With r²SCAN, we obtain for a (100)-oriented Mn2Sb3Te surface (Pm, No. 6) (terminated by half a layer of Mn over Sb and, on the other side, terminated by half a layer of Mn over Te) a mean surface energy γ of 0.58 J/m2 and a mean tensile surface stress averaged over in-plane directions of -0.1 N/m.
With r²SCAN, we obtain for a (101)-oriented BaMg4Zn surface (Pmma, No. 51) (terminated by Ba over Mg and, on the other side, terminated by Mg over Ba) a mean surface energy γ of 0.69 J/m2 and a mean tensile surface stress averaged over in-plane directions of 0.5 N/m.
With r2SCAN+rVV10, we obtain for the (100) surface of HgIn4Te3 (Pmn21) (ending in half a plane of In over 2 Te and, on the other side, ending in half a plane of In over HgIn2Te) a mean surface energy γ of 0.41 J/m2 and a mean tensile surface stress averaged over in-plane directions of 0.2 N/m.
With r²SCAN, we obtain for a (111)-oriented half-Heusler HfRuSb surface (terminated by Sb over Ru and, on the other side, terminated by Hf over Ru) a mean surface energy γ of 1.49 J/m2 and a mean tensile surface stress averaged over in-plane directions of 0.7 N/m.
Calculations on a (101)-oriented Co5Sn7 surface (I4mm, No. 107) (terminated by 2 Sn over Co) with r²SCAN yield a mean surface energy γ of 0.94 J/m2 and a mean tensile surface stress averaged over in-plane directions of 0.6 N/m.
With r²SCAN, we obtain for a (100)-oriented Remeika phase La3Ru4Sn13 surface (terminated by 2 Sn over 2 Sn and LaRu4 and, on the other side, terminated by La2Sn5 over 2 Sn) a mean surface energy γ of 0.99 J/m2 and a mean tensile surface stress averaged over in-plane directions of 1.0 N/m.
With r²SCAN, we obtain for the (0001) surface of ScHf4N5 (R-3m) (ending in Sc over N and, on the other side, ending in N over Hf, N, Hf, N and Hf) a mean surface energy γ of 2.80 J/m2 and a mean tensile surface stress averaged over in-plane directions of -3.3 N/m.
With r²SCAN, we obtain for a (0001)-oriented MgIr3Si7 surface (R-3c, No. 167) (terminated by Mg over 3 Si and, on the other side, terminated by 3 Si over Ir3Si) a mean surface energy γ of 1.57 J/m2 and a mean tensile surface stress averaged over in-plane directions of 0.3 N/m.
With r²SCAN, we obtain for a (001)-oriented SrTiPt2Al surface (I-4m2, No. 119) (terminated by Sr over Pt and, on the other side, terminated by Pt over TiAl) a mean surface energy γ of 1.21 J/m2 and a mean tensile surface stress averaged over in-plane directions of 0.6 N/m.
With r²SCAN, we obtain for a (0001)-oriented AlB2-type manganese diboride surface (P6/mmm, No. 191) (terminated by 2 B over Mn and, on the other side, terminated by Mn over 2 B) a mean surface energy γ of 2.57 J/m2 and a mean tensile surface stress averaged over in-plane directions of 1.9 N/m.
Calculations on a (10-11)-oriented GaAlSbAs surface (R3m, No. 160) (terminated by Ga over Sb and, on the other side, terminated by As over Al) with r2SCAN+rVV10 yield a mean surface energy γ of 0.87 J/m2 and a mean tensile surface stress averaged over in-plane directions of 0.4 N/m.
Calculations on a (001)-oriented LaPd2Ge2 surface (I4/mmm, No. 139) (terminated by La over Ge and, on the other side, terminated by Ge over 2 Pd) with r²SCAN yield a mean surface energy γ of 1.27 J/m2 and a mean tensile surface stress averaged over in-plane directions of 0.3 N/m.